{"formula": "Na2ScTiS4", "sg": "P2/m", "xc": "r2SCAN shifted to the HSE06 gap", "direct absorption coefficient at 589 nm [per μm]": 11}
{"formula": "BaZnO2", "sg": "P3121", "case": "Ba antisite on the Zn site (BaZn), growth conditions most conducive to defect formation", "xc": "r2SCAN with HSE06 band edges", "midgap formation energy [eV]": 2.38}